Within r2SCAN meta-GGA, demicheleite-(I) (bismuth thioiodide) (Pnma) is found to have a density-of-states mass of the electrons of 1.15 mₑ, an electron mass in the lightest direction in r2SCAN of 0.25 mₑ, an electron mass in the heaviest direction of 1.22 mₑ, an electrons' distance to the next band at their edge of 0.12 eV, a density-of-states mass of the holes of 3.47 mₑ and a hole mass in the lightest direction of 0.76 mₑ.